Calculated properties

Q: What does HSE06 give for CaHgPb (P63/mmc) (r2SCAN structure)?
A: The ρ₀λ product along a (constant mean free path approximation) is 19.7 ×10⁻¹⁶ Ω m², the product of bulk resistivity and electron mean free path for current along c, with constant mean free path is 28.8 ×10⁻¹⁶ Ω m² and the ρ×λ figure of merit (constant mean free path, from the isotropic average of the conductivity tensor) is 22.1 ×10⁻¹⁶ Ω m².

Task: estimate the PBEsol ΔSCF on HSE06 geometries result for a Hf atom (bonded to 6 O at 2.02 to 2.54 Å; 2.1 Å from the defect's centre; 4.7 Å into the amorphous HfO2 from the interface) at an O vacancy (charge +1; spin moment 1 μB; 3.1 Å into the amorphous HfO2 from the interface) in a stack of a-HfO2-coated a-Al2O3 (remark: atoms' shifts narrowly missed their lab check; one small model of the interface; the frozen core made Hf's shifts 21% too large in test molecules).
Answer: initial-state contribution to the Hf 4f core-level shift relative to the same atom without the defect 0.59 eV

Q: What does RPBE//rev-vdW-DF2 give for Ni(tmeda)Cl2 adsorbed on Ni-terminated δ-Ni2Si(100) (axes b < a < c) (tmeda: tetramethylethylenediamine) (remark: the same calculation in rev-vdW-DF2 missed its lab check; may be bound too weakly, as this method favours another spin)?
A: The adsorbate binding energy (negative = attractive) is -0.89 eV and the ΔE_f (vs. Ni(s), CH4(g), NH3(g), HCl(g), H2(g)) is 5.95 eV.

Task: estimate the ωB97M-V//r2SCAN+rVV10 result for H2O adsorbed on a full inhibitor layer of CF3COOH (bound by CF3COOH + OH* → C2O2F3* + H2O; 4.2 per nm²) on a-HfO2 with an OH site density of 6.7 sites/nm² (surface cell area 1.19 nm²) (remark: r2SCAN+rVV10 missed its lab check on layers' densities and losses; one patch of a glass that a learned potential made).
Answer: molecular ΔE_ads (negative for binding) -1.29 eV

Q: What does r2SCAN+rVV10 give for the short-circuited TiN(111)/Pca2_1-Hf0.5Zr0.5O2(001)/TiN(111) heterostructure with each electrode terminated by its Ti plane (8 cation planes thick, ordered alloy, rock-salt TiN strained to fit the film, abrupt single-domain model, polarization counted from cubic fluorite, with Ti in place of all the outermost cations at its top interface, polarized away from the top interface) (remark: not checked against measurements; the film became distorted at an interface)?
A: The out-of-plane polarization at the film center normalized to the bulk value is 82 %.

Q: What does r2SCAN+rVV10 give for the etch reaction SnO2(s) + 4 Hhfac(g) → Sn(hfac)4(g) + 2 H2O(g) of bulk SnO2 (P42/mnm)?
A: The overall reaction energy per atom removed is 0.43 eV.

Q: What does rev-vdW-DF2 give for the reaction CH3C(O)O* + O* → CH2C(O)O* + OH* on Ru(10-15) (remark: the barrier may be too low, as DFT didn't follow the whole path)?
A: The r(C···H) of the scissile bond in the transition structure is 1.63 Å, the forming H-O bond distance at the TS is 1.11 Å, the ν_imag of the transition state (magnitude, slab frozen) is 606 cm⁻¹, the total net Bader charge of the adsorbed species in the TS geometry is -1.49 e and the ZPE difference between transition state and initial state is -0.15 eV.

Q: What does PBE0-D3(BJ) give for the gas-phase reaction MoO(NH2)4 → MoO(NH2)3 + NH2?
A: The length of the Mo-N bond to the dissociating ligand before dissociation is 1.981 Å, the overall Wiberg-Mayer bond order between the leaving ligand and the rest of the complex is 0.84, the inverse compliance constant of the breaking bond is 266 N/m, the Bader charge of the leaving ligand in the reactant is -0.50 e and the electronic dissociation energy with fragments kept at their geometries in the reactant is 348 kJ/mol.

Q: What does r2SCAN give for a missing Zr atom in zirconium trialuminide (Al3Zr) (Pm-3m) (remark: not checked against measurements)?
A: The activation volume for migration is 6.3 Å^3, the attempt frequency from Vineyard theory is 160 THz and the magnitude of the imaginary frequency at the saddle point is 2.5 THz.

Q: What does PBEsol on HSE06 geometries give for interstitial C in aluminum nitride (AlN) (charge +1, spin 1/2, about Cs symmetry, nucleus: N with 1 C at 1.24 Å and 2 Al at 1.91 Å, with the most spin)?
A: The isotropic hyperfine parameter A_iso of ¹⁴N is 5.90 MHz, the ¹⁴N dipolar HFCC A_dip (A∥ = A_iso + 2A_dip) is 21.9 MHz, the ¹⁴N NQCC is 2.38 MHz and the local spin population from Voronoi analysis is 0.421 electrons.

Q: What does r2SCAN+rVV10//rev-vdW-DF2 give for SiCl3N(CH3)2 adsorbed on Mo/Si-terminated tetragonal MoSi2(110) (remark: the same calculation in rev-vdW-DF2 missed its lab check)?
A: The adsorbate binding energy (negative = attractive) is -1.53 eV and the formation energy relative to CH4(g), NH3(g), SiH4(g), HCl(g) and H2(g) is -2.54 eV.

Q: What does r2SCAN give for a Co substitutional on Si in nickel monosilicide (NiSi) (Pnma) (chemical potentials bounded by the elemental phases or spontaneous vacancy formation, competing compounds not considered) (remark: not checked against measurements)?
A: The solution energy of Co under Ni-rich conditions, relative to bulk Co is 0.52 eV and the solution energy of Co under Si-rich conditions, relative to bulk Co is 1.47 eV.